DFT results

DFT-HSE06 gives AgNi3Cu3Al (R3m) a ΔHf of -0.01 eV atom⁻¹.

MACE-MPA-0+D3(BJ) (machine-learned potential) predicts that HfZrTiSiSe8 (I-4) has a ΔHf of -0.88 eV atom⁻¹.